When the (010) surface of monoclinic bismuth phosphate (BiPO4) [C2/c] is calculated with r2SCAN meta-GGA, the surface energy is 0.42 J/m². When the (111) surface of tetragonal Mn2IrPt [P4/mmm] is calculated with r2SCAN meta-GGA, the surface energy is 2.05 J/m². When the (110) surface of TlInSe2 [I4/mcm] is calculated with r2SCAN+rVV10, the surface energy is 0.31 J/m². We ran r2SCAN meta-GGA on the (001) surface of tetragonal ThMn2GaSi [I4mm] and found that its surface energy is 1.82 J/m². When the (132) surface of MnCo5Al6 [Cmmm] is calculated with r2SCAN meta-GGA, the surface energy is 2.09 J/m². When the (201) surface of orthorhombic BiMnO(BO3) [Pnma] is calculated with r2SCAN+U, the surface energy is 0.70 J/m². When the (101) surface of chalcopyrite-type zinc germanium phosphide is calculated with r2SCAN meta-GGA, the surface energy is 0.94 J/m². When the (20-1) surface of monoclinic BeB10C4 [C2] is calculated with r2SCAN meta-GGA, the surface energy is 2.03 J/m². We ran r2SCAN meta-GGA on the (001) surface of SnPO3Cl3 [P-1] and found that its surface energy is 0.01 J/m². We ran r2SCAN meta-GGA on the (20-1) surface of triclinic Sr2FeRuO6 [P1] (remark: may be polar) and found that its surface energy is 1.34 J/m². We ran r2SCAN meta-GGA on the (201) surface of tetragonal Fe2GeO5 [P4_2/mbc] (remark: perhaps lowered by a distortion) and found that its surface energy is 1.05 J/m². We ran r2SCAN meta-GGA on the (001) surface of Y2Fe3CoSi4 [P4/nmm] and found that its surface energy is 1.85 J/m².